[DFT-r2SCAN] CrIr3 (P63/mmc): energy of formation = -0.21 eV per atom
[DFT-PBEsol] orthorhombic GdPd2Si(001) slab (#62), 8.3 Å thick layer: work function = 3.57 eV
[PBEsol+SOC] Li3CeBi2 (P-3m1), (10-10) surface, 12.1 Å film: surface energy = 0.89 J/m²
[DFT-PBEsol] tetragonal Cu8Pd(100) slab (#139), 15.3 Å thick layer: work function = 4.53 eV